Crystal; Symmetry; Case; Theory; Remark; Result
Si–Si bond cleavage in the silicon cluster model Si(SiH3)2(OH)-SiH3 by HF and acetic acid in aqueous solution; -; associative reaction path, 1 M etchant as a preformed complex, 3 added explicit waters; ωB97M-V/SMD//B3LYP-D4; this method missed its lab check; "reactant complex (RC) electronic energy relative to infinitely separated reactants -35.2 kJ/mol; Eel(TS1, Si-F formation) − Eel(separated reactants) 2.4 kJ/mol; electronic energy of the adduct intermediate relative to the separated reactants -11.3 kJ/mol; electronic energy of the second transition state relative to the separated reactants (Si-Si breaks and H transfer) 27.9 kJ/mol; ΔEel(separated reactants → product complex) -141.3 kJ/mol"
aqueous F⁻ attack on cluster-modeled low-k organosilicate (Si(OH)F2-CH3) with Si-C bond rupture; -; 3 extra explicit H2O, [etchant] = 1 M, associative pathway; ωB97M-V/C-PCM//B3LYP-D4; this method missed its lab check; "Gibbs free energy barrier at 25 °C (largest rise from the reactants or any preceding minimum) 143.3 kJ/mol; log10 of the reaction rate per bond in 1/s from the Eyring equation at 25 °C with 1 M etchant -12.3"
wurtzite ZnO; P63mc, #186; O vacancy (V_O), μ_tot(q = +2) = 0 μB, μ_tot(q = +1) = 1 μB; r²SCAN; "one charge is never the lowest (negative U); this method missed its lab check"; "(2+/+) defect level above the top of the valence band 0.97 eV; (2+/+) defect level below the bottom of the conduction band 0.29 eV"
the reaction cyclo[CH(O)CHCHCHCHCHCHCH]* → cyclo[CHCHCHCHCHCHCHCH]* + O* on Cu(111); -; -; harmonic transition-state theory on RPBE//rev-vdW-DF2; -; "log10 of the forward rate coefficient in s⁻¹ at 200 °C 12.1; log10 of the forward rate coefficient in s⁻¹ at 300 °C 12.4; log10 of the forward rate coefficient in s⁻¹ at 400 °C 12.5; log10 of the site-normalized backward rate constant in s⁻¹ at unit coverages, 300 °C 6.6"
one Bi atom on free-standing monolayer 1H-MoS2 with a vacancy of one Mo and all its six S neighbours; -; -; r²SCAN+rVV10; "this method missed its lab check; the empty opening is metastable"; "−ΔE_ads at the most stable site, relative to the free atom 6.32 eV; formation energy at the most stable site, referenced to bulk Bi -3.78 eV; relative energy of the deepest site (zero: adatom on pristine sheet) -6.00 eV"
oxygen vacancy near the a-HfO2/a-InGaZn4O7 interface; -; 2.7 Å into the amorphous InGaZn4O7 from interface 1, total charge +1, reaction: H in the O vacancy → the vacancy + H on a nearby anion; r²SCAN; "one path at one site in one model; not checked against measurements"; activation energy for the reverse reaction, Ea,r 0.93 eV
ScAl3; -; open ledge with line direction [11-2] on the (111)-oriented surface, L12 structure, unreconstructed, one layer high, from the vicinal (132) surface with terraces 5.8 Å wide, lowest-energy edge termination in PBEsol at midway chemical potentials, whose least coordinated atom is Sc with 6 neighbours, with 0.33 more Sc atoms per period than the crystal and its terraces would have, for the Al atom with 11 neighbours within 3.46 Å; PBEsol; -; "outward relaxation perpendicular to the vicinal surface relative to the bulk-terminated position 0.07 angstrom; mean signed deviation of bond lengths from their bulk values 0.5 %"
Ru; P63/mmc, #194; strained along the (11-20) plane normal, no lateral cell relaxation; r²SCAN; past the first instability in r2SCAN; "true stress σ at a tensile strain of 12% 40.9 GPa; true stress σ at a tensile strain of 15% 43.9 GPa; true stress σ at a tensile strain of 18% 45.0 GPa; true stress σ at a tensile strain of 21% 44.7 GPa; true stress σ at a tensile strain of 24% 43.3 GPa"
amorphous InGaZnO_x (In/Ga/Zn molar ratio 5/1/3); -; "O atom (bonded to 2 In and 1 Zn; 3.35 Å from the defect) at an O vacancy holding two H (charge +2; as one H on metal and a hydroxyl; the missing O was bonded to 3 In and 1 Zn; nearest metals In at 2.1 Å, In at 2.1 Å, In at 2.6 Å, Zn at 2.7 Å and In at 3.6 Å)"; HSE06 on r²SCAN geometries; "such values missed their lab check; a learned potential made the glass; includes a lasting rearrangement of the glass"; electric quadrupole coupling constant C_Q of the O-17 nucleus 5.48 MHz
wurtzite GaN; P63mc; Mn on Ga's site next to a vacancy of Ga, net spin 2 μB at charge -1 and 3 μB at charge -2; HISS + one-dimensional multiphonon theory with HSE06 coupling; "the spin is unsure; may be a broken-symmetry spin state; from an extrapolated curve; other routes probably dominate; depends on where the coupling is taken; such values missed their lab check badly, and real capture can be far faster"; direct multiphonon-emission cross section for valence-band hole capture at room temperature, q = -2 5.1e-21 cm²
nickel–arsenic neutral-atom pair in isolation; -; lowest-energy electronic state found; scalar-relativistic r²SCAN; -; "HOMO energy at 1.2 Å -5.18 eV; HOMO energy at 1.3 Å -5.01 eV; HOMO energy at 1.4 Å -4.87 eV; HOMO energy at 1.5 Å -4.81 eV; HOMO energy at 1.6 Å -4.79 eV; HOMO energy at 1.8 Å -4.81 eV"
amorphous In-Ga-Zn oxide (In:Ga:Zn = 2:1:1); -; Ga atom (bonded to 4 O at 1.83 to 1.90 Å) (the lower in coupling of 2 such), defect-free, quenched sample 7; LAK on r²SCAN geometries; "such values missed their lab check; a learned potential made the glass"; C_Q (e²qQ/h) of ⁷¹Ga 18.6 MHz
the aqueous cleavage of the Si-N bond of Si(NHSiH3)2F-NHSiH3 (a cluster model of silicon nitride) by HF with HCl; -; 3 further explicit waters, etchant at 1 mol/L, its parts already together, an alternative to the lowest path found, associative path; r²SCAN-D4/SMD//B3LYP-D4; "this method missed its lab check; ωB97M-V's Si-N barriers are far below those from measured etch rates"; Gibbs free energy barrier at 25 °C (largest rise from the reactants or any preceding minimum) 45.0 kJ/mol
Ge; Fd-3m, #227; interstitial H atom at an intrinsic stacking fault (ISF) on (111), net charge +1, measured from its minimum-energy position in the bulk; r²SCAN (VASP); not checked against measurements; "E_site at d = 0.0 Å from the fault center (next to 2 Ge) -0.041 eV; E_site at d = 1.3 Å from the fault center (next to 1 Ge) 0.554 eV; E_site at d = 1.6 Å from the fault center (next to 2 Ge) -0.065 eV; E_site at d = 3.3 Å from the fault center (next to 2 Ge) -0.019 eV; E_site at d = 4.9 Å from the fault center (next to 2 Ge) 0.009 eV; E_site at d = 11.0 Å from the fault center (next to 1 Ge) 0.817 eV"
w-AlN; -; Ga interstitial (Ga_i), most stable configuration on the diffusion path; HSE06; "a rival form or path lies close; not checked against measurements"; "charge-state +1 relaxation volume, Fermi level pinned to the valence band edge 17.4 Å³; relaxation volume in charge state +1 with the Fermi level at the conduction band minimum 24.4 Å³"
amorphous SiO2 with an areal OH density of 4.1 groups/nm²; -; "reaction O-H* + O-Si(SiCl3)Cl2* → (O)2Si(SiCl3)Cl* + HCl (later ligand exchange; following O-H* + Si2Cl6 → O-Si(SiCl3)Cl2* + HCl; the grafted Si is bonded to one O of the surface; SiCl3 = trichlorosilyl), periodic surface cell, 1.45 nm²"; transition-state theory on RPBE//r²SCAN+rVV10; "r2SCAN+rVV10 missed its lab check on barriers; may be largely strain; one patch of a glass that a learned potential made"; "log10 of the rate coefficient for crossing the barrier, in s⁻¹, at 100 °C -9.8; log10 of the rate coefficient for crossing the barrier, in s⁻¹, at 200 °C -5.3; log10 of the rate coefficient for crossing the barrier, in s⁻¹, at 300 °C -2.3; log10 of the rate coefficient for crossing the barrier, in s⁻¹, at 400 °C -0.2"